Calculated properties

[r2SCAN+rVV10] (-111) Sn2Se3S surface (P-1), Se-terminated, with S beneath: outward displacement of the outermost Se atoms relative to the slab centre = -0.05 Å